Q: What does r2SCAN give for PbGeO4 (Pbcn)?
A: The formation energy is -1.41 eV per atom.

Q: What does r2SCAN+rVV10 with HSE06 band edges give for the tetragonal LaOBr(001)/cubic BaZrO₃(100) heterojunction?
A: The valence offset (film less substrate) is -1.90 eV and the conduction offset (film less substrate) is -1.56 eV.